bare Cu(111) as against amorphous HfO₂ with 6.7 × 10¹⁴ OH/cm², initial uptake of tetrakis(tert-butoxo)hafnium after the inhibitor bis(dimethylamino)dimethylsilane (100 Pa; a full layer wherever it stays), precursor partial pressure 10 Pa by transition-state theory on r2SCAN+rVV10 (no better than guessing on published processes) (remark: this method missed its lab check on sticking probabilities; first steps on ideal surfaces, not a film's selectivity; one patch of a glass that a learned potential made; this approach missed its lab check on selectivity; uptake on HfO2 is rough) -> log10 of the uptake rate ratio of Cu(111) to HfO₂ at 150 °C 16.4, log10 of the uptake rate ratio of Cu(111) to HfO₂ at 250 °C 13.8